Within r²SCAN with HSE06 band edges, a N monovacancy (VN) in BaSi$_6$ON$_8$ (space group Imm2, No. 44) (Wyckoff 4c, x = 0.23, y = 0, z = 0.44) (remark: further charges may be stable) is found to have an emission FWHM at 300 K for hole capture in charge state 0 of 0.69 eV.
Within r²SCAN+rVV10, a (21-30)-oriented surface of wurtzite MgTe (space group P6$_3$mc, No. 186) (MgTe-terminated, with MgTe beneath, from the bulk band edges) is found to have an electron affinity χ of 2.99 eV.